r²SCAN+U gives beta-Ni2P2O7 a bulk modulus B of 150 GPa.
r²SCAN+rVV10 predicts that ScSeS (space group Pnma) has a volume per atom of 23.3 Å³/atom.
r²SCAN predicts that the (213) surface of TaNiPt2 (space group I4/mmm) (no spin) has a surface energy σ of 2.61 J m⁻².
rev-vdW-DF2 gives BiSe2 (space group C2/m) a volume per atom of 27.8 Å³/atom.
r²SCAN gives Fe2AlB2 (space group Cmmm) (remark: not an altermagnet) a degree of spin polarisation of a current flowing in the best direction of 0.00 %, a maximum altermagnetic splitting ΔE_max of 0.00 eV and an average altermagnetic (AM) splitting of opposite-spin bands of 0.000 eV.
HSE gives NiO(OH) (space group Cm) a HSE06 bulk modulus of 116 GPa, a shear modulus (HSE06) of 59 GPa and a Young's modulus calculated with HSE06 of 152 GPa.
r²SCAN gives BaGdSb (space group P4/nmm) a rigidity modulus of 19.4 GPa and a tensile modulus of 50 GPa.
r²SCAN predicts that Cu2Cr3TiS8 (space group R-3m) has a largest site-resolved magnetic moment of 2.70 Bohr magnetons, a magnetisation μ0M of 0.39 T, an absolute spin polarisation at the Fermi level of 75 % and an energetic preference for ferromagnetism over the lowest-lying alternative ordering of 6 meV per magnetic atom.
AFQMC on cohesion (against r²SCAN+rVV10) gives K3Cu3P2 (space group R-3m) an AFQMC correction to the cohesive energy of -0.23 eV per atom.
r²SCAN gives Ra2HCl2F (space group P4/nmm) a formation energy of -2.67 eV per atom.
r²SCAN gives Zn2ZrO4 (space group P4_322) a magnetization M of 0.00 μB per atom.
r²SCAN+rVV10 gives Gd3Te4 (space group I4/mmm) a largest site-resolved magnetic moment of 7.06 Bohr magnetons, a magnetisation μ0M of 0.00 T, an absolute spin polarisation at the Fermi level of 0.00 % and an energetic preference for ferromagnetism over the lowest-lying alternative ordering of -13 meV per magnetic atom.
r²SCAN gives Sr2Nb2O7 (space group Cmcm) a magnetization M of 0.00 μB per atom.
r²SCAN+rVV10 gives monoclinic VTe2 (space group C2/m) a volume per atom of 26.1 Å³/atom.
r²SCAN gives a BaGaH5(001) slab (space group Pmn2_1) an ionization potential (IP) of 6.42 eV.
HSEsol gives ordered ZnTe0.5Se0.5 (space group P-4m2) a computed min. direct gap of 1.88 eV, a computed band-gap energy (incl. SOC) of 1.62 eV, a density of 5.59 g/cm³ and a decomposition energy (negative if stable) of 25 meV per atom. Experiment gives ZnTe0.5Se0.5 (alloy, F-43m) a band gap of 2.12 eV.
r²SCAN gives Co2GeP (space group Pmn2_1) a bulk modulus B of 194 GPa.
r²SCAN gives AgCd2F5 (space group P3m1) a formation energy of -2.08 eV per atom.
r²SCAN predicts that wolframite InTaO4 (space group P2/c) has a magnetization M of 0.00 μB per atom.
r²SCAN+rVV10 predicts that Na4Ba3P4 (space group Immm) has a bulk modulus B of 38 GPa.
r²SCAN gives ordered Ga0.25Al0.75N (space group Pm) a Debye average elastic wave velocity (vm) of 6.23 km/s, a maximum sound velocity over all directions of 9.93 km/s, a minimum sound velocity over all directions of 5.32 km/s, an acoustic impedance Z (polycrystal) of 39.0 MRayl and a minimum lattice thermal conductivity at room temperature (Cahill model) of 1.59 W/mK.
r²SCAN gives PtIn2 (space group Fm-3m) an energy difference (rutile type minus reference structure) of 182 meV per atom.
r²SCAN+rVV10 gives La2SnSe (space group R-3m) a bulk modulus B of 56 GPa.
r²SCAN+rVV10 predicts that Sr3P4 (space group Fdd2) has a rigidity modulus of 30 GPa and a tensile modulus of 75 GPa.
r²SCAN+DMFT at 600 K with a fixed double counting predicts that Mn2Co3Al (space group P-3m1) (double counting: fixed, bands: r2scan, kelvin: 600) has a proportion of states on the magnetic ions at the poorer edge of the DMFT band gap, defined as 0 if the gap is absent or set by a broad band of 0.00 %.
HSE predicts that BaO3 (space group P-421m) has a computed min. direct gap of 4.26 eV, a computed band-gap energy (incl. SOC) of 4.25 eV, a density of 5.268 g/cm³ and a decomposition energy (negative if stable) of 151 meV per atom.
r²SCAN+rVV10 predicts that NaBaTeF (space group P4/nmm) has a density of 4.71 g/cm³, a decomposition energy (negative if stable) of 14 meV per atom and an E_coh of 4.22 eV per atom.
HSE predicts that Ga3SiCN3 (space group Pm) has a computed min. direct gap of 3.85 eV.
r²SCAN predicts that La2RhCu (space group P2_1/m) has a density of 7.57 g/cm³, a decomposition energy (negative if stable) of 16 meV per atom, an E_coh of 4.79 eV per atom and a N(EF) of 0.74 per eV per atom.
r²SCANh predicts that Mg2GeO4 (space group Fd-3m) has a magnetization M of 0.00 μB per atom.
r²SCAN predicts that Ti3Zn2N (space group P4132) has a rigidity modulus of 107 GPa and a tensile modulus of 260 GPa.
r²SCAN gives an alpha-Zn2V2O7(11-1) slab (space group C2/c) an ionization potential (IP) of 7.59 eV.